{"compound": "amorphous In-Ga-Zn oxide (In:Ga:Zn = 10:1:1)", "system": "O atom (bonded to 2 In and 1 Zn; 3.76 Å from the defect) at an O vacancy (charge 0; the missing O was bonded to 2 In and 1 Ga; nearest metals Ga at 1.5 Å, In at 1.6 Å, In at 2.3 Å, In at 3.2 Å and In at 3.5 Å)", "method": "DFT (r2SCAN)", "remark": "such values missed their lab check; a learned potential made the glass", "¹⁷O QCC (C_Q) [MHz]": 3.94, "quadrupolar asymmetry parameter ηQ": 0.08}
{"compound": "baddeleyite-type hafnium dioxide", "system": "V(O)–C(O) center, on O bonded to 3 Hf at 2.08 Å on average and O bonded to 3 Hf at 2.08 Å on average, magnetization 1 μB per cell at charge +3 and 0 μB per cell at charge +2, not the lowest-energy form at charge +2", "method": "DFT (r2SCAN)", "remark": "it has rearranged away from the named sites; one charge is never the lowest (negative U); the host also self-traps holes; such energies were too low in their lab check", "vertical emission energy for radiative capture of a hole by the defect in charge state +2 [eV]": 0.89, "vertical absorption energy for exciting a valence band electron to the defect at charge +3 [eV]": 3.15}
{"compound": "interstitial Ge atom close to the interface of HfO2/SiO2 with Si0.75Ge0.25(001) pseudomorphically strained to Si", "system": "1.4 Å into the amorphous SiO2 from interface 4, the lower (001) face of Si0.75Ge0.25 against SiO2, bonded to 3 O at charge +2, bonded to 1 H + 1 O + 2 Si at charge 0, Fermi level at the VBM of Si0.75Ge0.25, against Ge", "method": "HISS", "remark": "one site in one model; the defect moves or rebonds away from this site; not converged with the cell's size; not checked against measurements", "formation energy, charge state 0 [eV]": 0.54}
{"compound": "gaseous BeH2", "system": "name: beryllium dihydride", "method": "G0W0@ωB97X-D3(BJ)//ωB97X-D3(BJ)", "remark": "not checked against measurements", "binding energy of the occupied level numbered 2 from the HOMO, degenerate sets counted once [eV]": 13.2}
{"compound": "extra iridium atom in phosphosilicate glass with a 1:8 P-to-Si ratio", "system": "in charge state +1, EF = (E_VBM + E_CBM)/2, averaged over the most favourable site per cell", "method": "DD-PBE0 on r2SCAN geometries", "remark": "not checked against measurements; the glass is a bond-switching model", "E_sol (ref. free Ir atom) [eV]": -1.72}
{"compound": "zinc-blende ZnSe", "space_group": "No. 216", "system": "F(Se), off-centre F configuration with q = +1, phonon–electron scattering omitted", "method": "r2SCAN + T-matrix and Boltzmann transport", "remark": "this method missed its lab check on dopants that give free carriers; the defect's scattering is probably a little low; rough, as a distortion around the defect is nearly unstable", "n_defect for a 10% reduction in κL at 300 K [per cm³]": 5.4e+18, "n_defect for a 50% reduction in κL at 300 K [per cm³]": 8.8e+19}
{"compound": "amorphous indium gallium zinc oxide with an atomic ratio of In:Ga:Zn = 2:3:1", "system": "13 O atoms (those within 4 Å of the defect) at interstitial H (charge -1; as H on metal; nearest metals Zn at 1.7 Å, Zn at 2.0 Å, In at 2.4 Å, In at 2.8 Å and Ga at 3.6 Å)", "method": "DFT (r2SCAN)", "remark": "not checked against measurements; a learned potential made the glass; usually not the lowest form at this charge; includes a lasting rearrangement of the glass; without the cell's charged background, about 0.2 eV higher per unit of positive charge", "average initial-state O 1s core-level binding energy shift relative to the same atoms in the defect-free structure [eV]": 0.04}
{"compound": "bare InAs(110)", "system": "surface As atom (bonded to H and 3 In; 0.4 Å below the adsorbate-free surface's top heavy atom) beside the adsorbed product of the step MeOH → OMe* + H* (MeOH dissociates at a bond to H), coverage 0.64 per nm²", "method": "r2SCAN ΔSCF on r2SCAN+rVV10 geometries", "remark": "its lab check passed, but had no case like this; the product may have lower forms", "XPS chemical shift of As 3d5/2 from the substrate component [eV]": 0.63, "initial-state contribution to the As 3d5/2 core-level shift relative to the substrate peak [eV]": 0.23, "final-state (screening) contribution to the As 3d5/2 binding energy shift from the substrate line [eV]": 0.40}
{"compound": "Ta3N5 (amorphous)", "system": "reaction Ta-N + CH3OH → Ta-OCH3 + H-N of one molecule with one Ta-N bond, pristine state, typical 2.04 Å bond, attacked Ta [6 N], leaving N [4 Ta, 99°, 112° and 127° to the bond]", "method": "r2SCAN+rVV10", "remark": "a learned potential made the glass", "Bader charge on the attacked Ta atom [e]": 2.51, "QTAIM charge of the leaving N atom [e]": -1.64}
{"compound": "bare Mo(110)", "system": "C atom (bonded to H and 2 C, and to 2 Mo of the surface; one of 3 alike) of intact adsorbed HfCp(NMe2)3, coverage 0.89 per nm²", "method": "r2SCAN+rVV10", "remark": "partly dissociated, with a bond stretched by over 18%", "bonded C–H distance [Å]": 1.09, "shortest C–C bond length [Å]": 1.48, "longest C–C bond length [Å]": 1.51, "min. C-Mo bond length (to surface) [Å]": 2.30, "distance from C to the farthest surface Mo atom bonded to it [Å]": 2.54, "Δz above the uppermost heavy atom of the adsorbate-free surface [Å]": 2.0}
{"compound": "a-InGaZnO4", "system": "Ga atom (bonded to 5 O; to 4 O without the defect; 2.59 Å from the defect) at an O vacancy with one H 2.6 Å away (charge -1; as H on metal; the missing O was bonded to 1 In, 1 Ga and 1 Zn; the metals nearest to the vacant site are In at 1.5 Å, Ga at 1.6 Å, Ga at 2.6 Å, Ga at 3.5 Å and Ga at 3.6 Å)", "method": "DFT (r2SCAN)", "remark": "such values missed their lab check; a learned potential made the glass; the structure isn't a minimum in HSE06; metals trap two of the electrons, and in HSE06 such forms are almost never as stable as charge +1", "⁷¹Ga quadrupolar coupling constant C_Q [MHz]": 30.2, "quadrupolar asymmetry parameter ηQ": 0.62}
{"compound": "gas-phase dissociation Si(OMe)3(dmae)⁺ → Si(OMe)3 + dmae⁺ (rearranged)", "system": "dmae: 2-dimethylaminoethoxo", "method": "ωB97M-V//ωB97X-D3(BJ)", "remark": "not checked against measurements", "fragmentation energy at 0 K [eV]": 2.81}